Calculated properties

| crystal | symmetry | method | result |
|---|---|---|---|
| L10 NiAu | - | PBEsol | mean atomic volume 14 Å³/atom |
| monoclinic RuV2O6 | #4 | r2SCAN | mean atomic volume 10 Å³/atom |
| triclinic NH4SF3 | #2 | PBE+D3 | net magnetic moment μ 0.0 μ_B/atom |
| monoclinic BaCaH2(NH2)2 | #6 | r2SCAN | net magnetic moment μ 0.0 μ_B/atom |